Calculated properties

crystal, case, functional, remark, result
dissociation of adsorbed CH3CH(CH3)NH2 into CH3CH(CH3)NH* and H* on Si-terminated CoSi2(111), -, harmonic transition-state theory on r2SCAN+rVV10//rev-vdW-DF2, the same calculation in rev-vdW-DF2 missed its lab check on barriers, "log10 of the forward rate constant in s⁻¹ at 200 °C 4.6; log10 of the forward rate constant in s⁻¹ at 300 °C 6.1; log10 of the forward rate constant in s⁻¹ at 400 °C 7.1; 300 °C reverse rate constant per site at unit coverages, log10(k/s⁻¹) 1.9; log10 of the reactive sticking probability at 300 °C 0.0"
bare TiN(100), "reaction [CH3O]* + Ru(EtCp)2 → EtCp* + [CH3O]Ru(EtCp) (Ru(EtCp)2 = bis(ethylcyclopentadienyl)ruthenium) at a full inhibitor layer of trimethoxy(propyl)silane (bound by Si(nPr)(OMe)3 → SiC5H13O2* + CH3O*; 1.7 per nm²), less one molecule per cell,, 1.78 nm² cell", r2SCAN+rVV10, an unconfirmed saddle; its electronic state is in doubt, "reacting Ru···O separation at the transition state 3.01 Å; reacting C···Ti separation at the transition state 2.66 Å; reacting ruthenium–carbon distance at the transition state, shortest of 5 2.16 Å; transition-state Ru···C separation, maximum of 5 reacting pairs 3.11 Å"
Pt(111) slab with a CN adsorbate layer, cell cross-section 1.29 nm^2, RPBE//rev-vdW-DF2, -, "adsorbate formation energy, averaged over all adsorbates at 0.8/nm², with respect to CH4(g), NH3(g) and H2(g) 3.27 eV; adsorbate formation energy, averaged over all adsorbates at 3.1/nm², with respect to CH4(g), NH3(g) and H2(g) 3.37 eV; adsorbate formation energy, averaged over all adsorbates at 4.7/nm², with respect to CH4(g), NH3(g) and H2(g) 3.37 eV; adsorbate formation energy, averaged over all adsorbates at 6.2/nm², with respect to CH4(g), NH3(g) and H2(g) 3.46 eV; adsorbate formation energy, averaged over all adsorbates at 7.8/nm², with respect to CH4(g), NH3(g) and H2(g) 3.56 eV; adsorbate formation energy, averaged over all adsorbates at 9.3/nm², with respect to CH4(g), NH3(g) and H2(g) 3.67 eV"
a-TiO2 (4.1 OH/nm²), "tetrakis(dimethylamido)hafnium adsorbed on a full inhibitor layer of butylphosphonic acid (bound by BuPO3H2 + OH* → PC4H10O3* + H2O; 3.4 per nm²), cell footprint 1.46 nm², gas pressure set to 10 Pa", transition-state theory on rev-vdW-DF2//r2SCAN+rVV10, not checked against measurements; one patch of a glass that a learned potential made; with estimated vibrations, "lg θeq for molecular adsorption at 250 °C, with no reactions considered -7.5"
Ruddlesden–Popper (RP) compound Ba2HfO4, "(001) layer, 0% equibiaxial strain, I4/mmm monodomain, Ruddlesden-Popper aristotype axes a ≤ b, constant-strain conditions at 0 K", r2SCAN+rVV10 with PBEsol's Born charges and ε∞, not checked against measurements, effective dielectric constant perpendicular to the film plane over a ±1 MV/cm field range 18.1; through-thickness polarization induced by a 1 MV/cm field 1.51 μC/cm²; capacitive energy density at 1 MV/cm (E ⊥ film plane) 0.75 J/cm³
brookite TiO2 with 1 Al for Ti and 1 V for Ti in 16 formula units, "energetically preferred among sampled configurations, mechanically free, P1 structure", r2SCAN+rVV10, not checked against measurements; the brookite cell's phonons weren't tested, shortest crystallographic axis length 5.104 Å; second-largest lattice parameter 5.425 Å; largest lattice constant 9.127 Å; volume per f.u. 31.59 Å³; largest deviation of an atom from its ideal position 0.20 Å
"amorphous mixed oxide of indium, gallium and zinc in the atomic proportions 3:1:1", "O atom (neighbours Zn at 2.10 Å (which has 4 O), In at 2.11 Å (6 O), In at 2.11 Å (5 O); 2.42 Å from the defect) at interstitial H (charge 0; as H on metal; nearest metals Zn at 1.7 Å, Zn at 2.0 Å, In at 2.9 Å, In at 3.0 Å and In at 3.2 Å)", LAK on r2SCAN geometries, a learned potential made the glass; the structure isn't a minimum in HSE06; this form is never the stable one in HSE06, s-orbital spin population in the atom's PAW sphere 0.005 electrons; α minus β p-electron population in the atom's PAW sphere 0.137 electrons
polar orthorhombic (Pca21) HfO2 with Ba on 3.12% of the cation sites and compensating vacancies on 1.56% of the O sites, "stress-free, one quasi-random Hf31BaO63 cell, single domain, axis 1 the long one and 3 along the polarization as counted from fluorite", r2SCAN meta-GGA, not checked against measurements, "piezoelectric tensor component d33 -1.5 pm/V; piezoelectric tensor component d31 -3.9 pm/V; piezoelectric tensor component d32 -2.5 pm/V; piezoelectric tensor component d15 -3.9 pm/V; piezoelectric tensor component d24 5.7 pm/V; d33,f of a substrate-clamped film along the c axis -3.37 pm/V"